First-principles data

Crystal & Symmetry & Method & Remark & net magnetization [Bohr magnetons per atom] \\
\hline
Pt-Au-Ga-Al compound Pt$_3$Au$_2$Ga$_6$Al$_4$ & I4/mmm & r²SCAN & - & 0.0 \\
CdCr$_5$S$_8$ (cadmium chromium sulfide) & I$\bar{4}$m2 & r²SCAN & - & 1.1 \\
Ti$_4$Co$_4$Si$_7$ (titanium cobalt silicide) & I4/mmm & r²SCAN & - & 0.0 \\
Y$_3$Mn$_2$Se$_2$ (yttrium manganese selenide) & R$\bar{3}$m & LDA & - & 0.0 \\
NiTcO$_3$ (nickel technetium oxide) & R3 & r2SCAN+U & - & 0.0 \\
KNbSe$_2$ (potassium niobium selenide) & P6$_3$/mmc & HSE06+D3 & - & 0.0 \\
YbBiO$_4$ (ytterbium bismuth oxide) & P2/c & r²SCAN & the magnetic order is undecided & 0.2 \\
Li$_4$HgS$_3$ (lithium mercury sulfide) & C2/m & r²SCAN & - & 0.0 \\
Li3Mg4Hf9Cd2 & R3 & r²SCAN & - & 0.0 \\
CsMo$_3$S$_6$ (cesium molybdenum sulfide) & P$\bar{6}$2m & r2SCAN+rVV10 & the magnetic order is undecided & 0.1 \\
LiAcSiS4 & P31 & HSEsol & - & 0.0 \\
Rb$_9$Rh$_2$O$_9$ (rubidium rhodium oxide) & C2/m & r²SCAN & - & 0.0 \\
KSr$_3$GeCl$_3$ & I4$_1$32 & HSEsol & - & 0.0 \\
LiNiZnGa & F-43m & r²SCAN & - & 0.0 \\
Mg$_2$HgF$_6$ (magnesium mercury fluoride) & Pmn2$_1$ & r²SCAN & - & 0.0 \\
hexagonal MnNiGa & P6$_3$/mmc & PBE & - & 1.1 \\
Cu$_2$BeGeTe$_4$ & I$\bar{4}$ & r2SCAN+rVV10 & - & 0.0 \\
I$_{4}$PdRb$_{2}$ & I4/mmm & r²SCAN & - & 0.0 \\
CdClF & P4/nmm & PBE0 & - & 0.0 \\
Cs$_2$LiAlF$_6$ (cesium lithium aluminum fluoride) & P4/mmm & r²SCAN & - & 0.0 \\
ZnFe2TcO6 & R3 & r²SCAN & - & 0.2 \\
AgScSe$_2$ (silver scandium selenide) & C2 & r2SCAN+rVV10 & - & 0.0 \\
K$_2$CoS$_2$ (potassium cobalt sulfide) & Ibam & r2SCAN+rVV10 & - & 0.0 \\
Li$_2$NiMn$_2$O$_6$ (lithium nickel manganese oxide) & C2/m & r²SCAN & the magnetic order is undecided & 0.0 \\